Calculated properties

YCo3O6 (131) surface (space group #12), terminated by 3 O, with YCo3 beneath, from the bulk band edges
functional: HSE06
valence band maximum below the vacuum level: 6.55 eV

ordered Zr0.125Ti0.875N (110) surface (space group #225), terminated by half a plane of Ti4N4, with ZrTi3N4 beneath
functional: r2SCAN
workfunction: 3.60 eV

Pt4B3 (100) surface (space group #15), B-terminated, with Pt beneath
functional: r2SCAN
workfunction: 5.35 eV

baddeleyite-type HfO2, carbon substitutional on oxygen next to hydrogen at an interstitial site (C(O)–H(i))
functional: r2SCAN
(3+/+) CTL above the VBM: 1.72 eV
(+/-) CTL above the VBM: 2.07 eV
(-/3-) CTL above the VBM: 4.29 eV